B2Rh2Sc (I4/mmm) was studied in DFT (r2SCAN), where its formation energy equals -0.7 eV per atom. C2GaHf4Sb (P-6m2) was studied in DFT (r2SCAN), where its formation energy equals -0.8 eV per atom.